Calculated properties

Calculations on the acidic hydrolysis of SiH2(SiH3)–Br (a cluster model for Si after halogen-based etching) at its Si–Br bond by H3O⁺ in water (3 further explicit waters, etchant at 1 mol/L, associative path) with LC-ωPBE-D3(BJ)/SMD//B3LYP-D4 (remark: this method missed its lab check; no saddle was found, so a constrained structure stands in for it; probably too high, as the hydronium must stay beside the bond) yield a Gibbs free energy change at 25 °C from the separated reactants to transition state 1 (Si-O bond-forming step) of 55.4 kJ mol⁻¹.

Calculations on the aqueous oxidation of the Si-Si bond of SiF3-SiH3 (a cluster model of silicon) by HO2⁻ (3 further explicit waters, etchant at 1 mol/L, multistep oxidation) with r2SCAN-D4/SMD//B3LYP-D4 (remark: this method missed its lab check; no saddle was found, so a constrained structure stands in for it) yield a Gibbs free energy change at 25 °C from the separated reactants to transition state 1 (Si-O bond-forming step) of 26.7 kJ mol⁻¹.

Calculations on the Si-O bond-breaking step in the acid hydrolysis of borosilicate glass by aqueous H3O⁺ (cluster model SiF3-OB(OH)2) (3 further explicit waters, etchant at 1 mol/L, associative path) with LC-ωPBE-D3(BJ)/SMD//B3LYP-D4 (remark: this method missed its lab check; no saddle was found, so a constrained structure stands in for it; probably too high, as the hydronium must stay beside the bond) yield a Gibbs free energy change at 25 °C from the separated reactants to transition state 1 (Si-O bond-forming step) of 49.2 kJ mol⁻¹.

Calculations on the aqueous cleavage of the Si-O bond of Si(OSiH3)2F-OSiH3 (a cluster model of SiO2) by OH⁻ (3 further explicit waters, etchant at 1 mol/L, associative path) with ωB97M-V/SMD//B3LYP-D4 (remark: this method missed its lab check; no saddle was found, so a constrained structure stands in for it) yield a Gibbs free energy change at 25 °C from the separated reactants to transition state 1 (Si-O bond-forming step) of 42.0 kJ mol⁻¹.

With LC-ωPBE-D3(BJ)/SMD//B3LYP-D4, we obtain for Ge–Sn bond cleavage in GeF3-SnH3 (a cluster model of GeSn) by HF in aqueous solution (3 further explicit waters, etchant at 1 mol/L, associative path) (remark: this method missed its lab check; no saddle was found, so a constrained structure stands in for it; in ωB97M-V/SMD it lies below a neighboring minimum, so is no barrier from that side) a Gibbs free energy change at 25 °C from the separated reactants to transition state 1 (Ge-O bond-forming step) of 34.1 kJ mol⁻¹.

Calculations on the aqueous cleavage of the Si-Ge bond of SiH2(OH)-GeH3 (a cluster model of SiGe) by water (3 further explicit waters, in pure water, associative path) with ωB97M-V/SMD//B3LYP-D4 (remark: this method missed its lab check; in ωB97M-V/SMD it lies below a neighboring minimum, so is no barrier from that side) yield a free energy of activation from the separated reactants to the first transition state at 25 °C (Si–O bond formation with 2 hydrogen transfers) of 83.0 kJ mol⁻¹ and a free energy of the second transition state (Si–Ge bond breaking) relative to the isolated reactants at 25 °C of 83.7 kJ mol⁻¹.

With PBE0-D3(BJ)/SMD//B3LYP-D4, we obtain for the aqueous scission of the silicon–oxygen bond in Si(OSiH3)F2-OSiH3 (a molecular model for SiO2) by H3PO4 in the presence of H3O⁺ (3 further explicit waters, etchant at 1 mol/L, its parts already together, associative path) (remark: this method missed its lab check; in ωB97M-V/SMD it lies below a neighboring minimum, so is no barrier from that side) a Gibbs free energy change at 25 °C from the separated reactants to transition state 1 (Si-O bond-forming step) of 58.3 kJ mol⁻¹ and a Gibbs energy ΔG of transition state 2 (transfer of hydrogen) relative to the infinitely separated reactants at 25 °C of 43.3 kJ mol⁻¹.

With LC-ωPBE-D3(BJ)/SMD//B3LYP-D4, we obtain for the aqueous cleavage of the Si-O bond of SiF3-OSiH3 (a cluster model of SiO2) by H3PO4 (3 further explicit waters, etchant at 1 mol/L, associative path) (remark: this method missed its lab check; in ωB97M-V/SMD it lies below a neighboring minimum, so is no barrier from that side) a Gibbs free energy change at 25 °C from the separated reactants to transition state 1 (Si-O bond-forming step) of 26.1 kJ mol⁻¹ and a Gibbs free energy change at 25 °C from the isolated reactants to the third transition state (transfer of hydrogen) of 11.5 kJ mol⁻¹.

With PBE0-D3(BJ)/SMD//B3LYP-D4, we obtain for the splitting of the silicon–hydrogen bond of Si(GeH3)(OH)2–H (a cluster mimicking SiGe) by solvent water (3 further explicit waters, in pure water, associative path) (remark: this method missed its lab check; in ωB97M-V/SMD it lies below a neighboring minimum, so is no barrier from that side) a free energy of activation from the separated reactants to the first transition state at 25 °C (Si–O bond formation with 2 hydrogen transfers) of 76.3 kJ mol⁻¹.

With LC-ωPBE-D3(BJ)/SMD//B3LYP-D4, we obtain for F⁻ attack in aqueous solution that breaks the Si–Si bond of SiHF-Si on a (100)-type edge of a ten-atom silicon cage passivated with hydrogen (3 further explicit waters, etchant at 1 mol/L, associative path) (remark: this method missed its lab check; no saddle was found, so a constrained structure stands in for it; in ωB97M-V/SMD it lies below a neighboring minimum, so is no barrier from that side) a Gibbs free energy change at 25 °C from the separated reactants to transition state 1 (Si-F bond-forming step) of 34.4 kJ mol⁻¹.

With ωB97M-V/C-PCM//B3LYP-D4, we obtain for the aqueous cleavage of the Ge-Si bond of Ge(OSiH3)3-SiH3 (a cluster model of SiGe under its native oxide) by F⁻ (3 further explicit waters, etchant at 1 mol/L, associative path) (remark: this method missed its lab check; no saddle was found, so a constrained structure stands in for it; in ωB97M-V/SMD it lies below a neighboring minimum, so is no barrier from that side) a Gibbs free energy change at 25 °C from the separated reactants to transition state 1 (Ge-F bond-forming step) of 33.3 kJ mol⁻¹.

With ωB97M-V/SMD//B3LYP-D4, we obtain for the aqueous oxidation of the Ge-Ge bond of Ge(GeH3)F2-GeH3 (a cluster model of germanium) by peracetic acid (3 further explicit waters, etchant at 1 mol/L, multistep oxidation) (remark: this method missed its lab check; in ωB97M-V/SMD it lies below a neighboring minimum, so is no barrier from that side) a free energy of TS1 (Ge–O formation with H transfer) relative to the isolated reactants at 25 °C of 37.3 kJ mol⁻¹.

Calculations on the aqueous cleavage of the Si-H bond of Si(OSiH3)(SiH3)2-H (a cluster model of silicon's native oxide) by water (3 further explicit waters, in pure water, associative path) with PBE0-D3(BJ)/SMD//B3LYP-D4 (remark: this method missed its lab check; in ωB97M-V/SMD it lies below a neighboring minimum, so is no barrier from that side) yield a free energy of activation from the separated reactants to the first transition state at 25 °C (Si–O bond formation with 2 hydrogen transfers) of 87.1 kJ mol⁻¹.

With ωB97M-V/SMD//B3LYP-D4, we obtain for the aqueous etch step in which OH⁻ breaks the Si-O bond of the SiF3-OSi(CH3)3 cluster (a model for a silylated oxide or low-k layer) (3 further explicit waters, etchant at 1 mol/L, associative path) (remark: this method missed its lab check; no saddle was found, so a constrained structure stands in for it) a free energy of TS1 (Si–O formation with H transfer) relative to the isolated reactants at 25 °C of 34.9 kJ mol⁻¹.

With LC-ωPBE-D3(BJ)/SMD//B3LYP-D4, we obtain for peracetic acid oxidation of the Ge–Ge bond of the Ge model cluster GeH(GeH3)F–GeH3 in water (3 further explicit waters, etchant at 1 mol/L, multistep oxidation) (remark: this method missed its lab check; in ωB97M-V/SMD it lies below a neighboring minimum, so is no barrier from that side) a free energy of activation from the separated reactants to the first transition state at 25 °C (Ge–O bond formation with 2 hydrogen transfers) of 57.6 kJ mol⁻¹.

With r2SCAN-D4/SMD//B3LYP-D4, we obtain for Ga–P bond cleavage in Ga(OH)2(H2O)-PH2 (a cluster model of GaP) by OH⁻ in aqueous solution (4 further explicit waters, etchant at 1 mol/L, hydrolysis) (remark: this method missed its lab check; the vibrations don't confirm a saddle; includes the metal's uptake of water; the metal may hold too few waters) a Gibbs free energy of the first transition state (Ga-O bond formation and Ga-P bond cleavage) relative to the separated reactants at 25 °C of 30.3 kJ mol⁻¹.

Calculations on the oxidative attack of the aqueous HO2⁻ ion on the Si–Ge bond of Si(OSiH3)(GeH3)2-GeH3 (a model cluster for SiGe covered by its native oxide) (3 further explicit waters, etchant at 1 mol/L, multistep oxidation) with PBE0-D3(BJ)/SMD//B3LYP-D4 (remark: this method missed its lab check; no saddle was found, so a constrained structure stands in for it; in ωB97M-V/SMD it lies below a neighboring minimum, so is no barrier from that side) yield a Gibbs free energy change at 25 °C from the separated reactants to transition state 1 (Si-O bond-forming step) of 28.7 kJ mol⁻¹.

Calculations on Si-F bond cleavage in Si(SiH3)3-F (cluster model of halogen-etched Si) by aqueous OH⁻ (1 further explicit water, etchant at 1 mol/L, associative path) with PBE0-D3(BJ)/SMD//B3LYP-D4 (remark: this method missed its lab check; no saddle was found, so a constrained structure stands in for it; with so few waters the separated reactants lie too high, so the etchant seems too reactive) yield a free energy of TS1 (Si–O formation with H transfer) relative to the isolated reactants at 25 °C of 33.1 kJ mol⁻¹.

With LC-ωPBE-D3(BJ)/SMD//B3LYP-D4, we obtain for the aqueous cleavage of the Si-H bond of Si(OH)-H on an edge of a ten-atom cage cut from silicon and capped with H, as on a (100) face (a cluster model of silicon) by water (3 further explicit waters, in pure water, associative path) (remark: this method missed its lab check; in ωB97M-V/SMD it lies below a neighboring minimum, so is no barrier from that side) a free energy of activation from the separated reactants to the first transition state at 25 °C (Si–O bond formation with 2 hydrogen transfers) of 90.1 kJ mol⁻¹.

With LC-ωPBE-D3(BJ)/SMD//B3LYP-D4, we obtain for the oxidation of Si(GeH3)2(OH)-SiH3 (a cluster analogue of SiGe) at its Si-Si linkage by H2O2 in aqueous media (3 further explicit waters, etchant at 1 mol/L, multistep oxidation) (remark: this method missed its lab check; in ωB97M-V/SMD it lies below a neighboring minimum, so is no barrier from that side) a free energy of TS1 (Si–O formation with H transfer) relative to the isolated reactants at 25 °C of 77.7 kJ mol⁻¹.

Calculations on Si-Cl bond cleavage in SiH(SiH3)2-Cl (cluster model of halogen-etched Si) by aqueous HF2⁻ (3 further explicit waters, etchant at 1 mol/L, associative path) with ωB97M-V/SMD//B3LYP-D4 (remark: this method missed its lab check; no saddle was found, so a constrained structure stands in for it) yield a free energy of TS1 (Si–F formation with H transfer) relative to the isolated reactants at 25 °C of 27.5 kJ mol⁻¹ and a free energy of the second transition state (Si–Cl bond breaking) relative to the isolated reactants at 25 °C of 26.0 kJ mol⁻¹.

With ωB97M-V/C-PCM//B3LYP-D4, we obtain for the aqueous cleavage of the Si-O bond of Si(CH2Cl)(OH)2-OSiH3 (a cluster model of a low-k film or a silane's monolayer) by acid hydrolysis with H3O⁺ (3 further explicit waters, etchant at 1 mol/L, associative path) (remark: this method missed its lab check; in ωB97M-V/SMD it lies below a neighboring minimum, so is no barrier from that side; probably too high, as the hydronium must stay beside the bond) a free energy of TS1 (Si–O formation with H transfer) relative to the isolated reactants at 25 °C of 87.8 kJ mol⁻¹.

With PBE0-D3(BJ)/SMD//B3LYP-D4, we obtain for the aqueous oxidation of the Si-Si bond of Si(SiH3)F2-SiH3 (a cluster model of silicon) by H2O2 with H3O⁺ (3 further explicit waters, etchant at 1 mol/L, its parts already together, multistep oxidation) (remark: this method missed its lab check; in ωB97M-V/SMD it lies below a neighboring minimum, so is no barrier from that side) a free energy of TS1 (Si–O formation with H transfer) relative to the isolated reactants at 25 °C of 45.0 kJ mol⁻¹.

With PBE0-D3(BJ)/SMD//B3LYP-D4, we obtain for Si–Sn bond cleavage in SiF3-SnH3 (a cluster model of SiGeSn) by F⁻ in aqueous solution (3 further explicit waters, etchant at 1 mol/L, associative path) (remark: this method missed its lab check; no saddle was found, so a constrained structure stands in for it) a Gibbs free energy change at 25 °C from the separated reactants to transition state 1 (Si-F bond-forming step) of 31.6 kJ mol⁻¹.